formula; symmetry; case; functional; remark; result
gas-phase conversion of In(CH3)2(NH2) to In(CH3)(NH2)2 via protonolysis by NH3 with release of CH4; -; -; ωB97X-D3(BJ); -; "entropy of the singlet transition state relative to the separated reactants at 298 K and 1 bar -150.3 J/(mol K); change in zero-point energy on going from the free reactants to the singlet transition state -4.7 kJ/mol"
one F atom replacing one O atom in amorphous In-Ga-Zn oxide (In:Ga:Zn atomic ratio 1:4:1); -; site: O, original bonds: O–Ga 1.81 Å, O–Ga 1.91 Å, O–In 2.12 Å; DFT-HSE06; "a learned potential made the glass; not checked against measurements; one site in one model"; Fermi level, counted upwards from the conduction band minimum, at which the ion takes two electrons and parts into a neutral O vacancy and a distant ion (charge +1) 0.61 eV
θ-Al2O3; C2/m; Mg on Al's site next to N on O's site, charge +1, spin 1/2, on the O site with 3 Al at a mean 1.83 Å and the Al site with 6 O at a mean 1.93 Å, about C1 symmetry; DFT-HSE06; -; "spin population summed over all Al atoms 0.01 electrons; spin population summed over all Mg atoms 0.01 electrons; spin population summed over all N atoms 0.72 electrons; spin population summed over all O atoms 0.27 electrons"
substitution of Si by B at the coincidence interface formed by the Si-terminated (111) surface of NiSi2 and the Ta-terminated (0001) surface of WC-type TaN; -; solute substitution for Si at a distance of 1.0 Å from the interface plane, one solute per 0.88 nm², 7:12 surface-cell coincidence, 10.9° rotation, strain on TaN -1% and -1%; DFT-r2SCAN; "not checked against measurements; an idealized interface, with no sites tried inside the TaN"; solute segregation energy, referenced to a substitutional site in bulk NiSi2 (negative values favour segregation) -0.39 eV
(0001)-oriented wurtzite-type Al0.67Sc0.33N between Ru(0001) electrodes at zero bias; -; 8 cation planes thick, ordered alloy with zigzag chains of the rarer cation, hcp Ru strained to fit the film, abrupt single-domain model, with 1 N added for each outermost cation at its top interface, polarized toward the top interface; LDA on r2SCAN+rVV10 geometries; not checked against measurements; E⊥ in the film (normal to the film plane, negative if opposing P) 2.4 MV/cm
Si–Si bond scission in SiHF2-SiH3 (Si cluster model) by aqueous F⁻ in the presence of NH4⁺; -; 1 M pre-complexed etchant, +3 explicit H2O, associative route; r2SCAN-D4/SMD//B3LYP-D4; "this method missed its lab check; the change with temperature is unreliable"; log10 of the per-bond transition state theory rate in s⁻¹ at 80 °C with 1 M preformed etchant complex 2.4
(101) surface of α-cristobalite SiO2 with 4.9 Q³ silanols/nm²; -; band of the antisymmetric deformation of CH3 bonded to C (2 modes per cell) at the reacting site after the step O-MoCl4* + BEt3 → O-MoEtCl3* + BEt2Cl (earlier: MoCl5 binds at O-H and loses Cl as HCl), cell area 1.6 nm²; r2SCAN+rVV10; "not checked against measurements; the product may have lower forms"; IR intensity per cell from the dynamic dipole normal to the surface 0.0 km/mol
clean β-Ga2O3 (010) surface; -; ordered monolayer of the carboxylic acid C19H38O2 (R-COOH → RCOO* + H*, R = octadecyl, H* on a surface anion), coverage 1.46 molecules nm⁻², 1 per surface cell; rev-vdW-DF2; this kind of calculation missed its lab check; film thickness from the topmost atom of the uncoated substrate to the topmost atom of the monolayer, ignoring hydrogen 7.3 angstrom